Q: What does r²SCAN molecular dynamics give for a recoiling Si atom in Si3N4 (β-Si3N4 structure, bonded to 4 N, 182-atom cell at 0 K, kicked about 3° off [-1010], 55° from pointing at a bonded neighbour, on a line that passes 0.9 Å from the N atom 3.2 Å ahead, one trajectory after a recoil of 74 eV)?
A: The recoil atom displacement after 37.54 fs is 4.66 Å, the recoil atom displacement after 54.43 fs is 5.10 Å, the recoil atom displacement after 83.56 fs is 5.33 Å, the recoil atom displacement after 123.54 fs is 5.00 Å, the recoil atom displacement after 184.74 fs is 4.90 Å and the recoil atom displacement after 275.5 fs is 5.61 Å.